## amorphous InGaZnO4 of low density (5.53 g/cm³), O atom (bonded to 1 Ga and 2 Zn at 1.78 to 1.95 Å), defect-free, quenched sample 8
r2SCAN with semicore states results
remark: such values missed their lab check; a learned potential made the glass
C_Q(¹⁷O): 5.18 MHz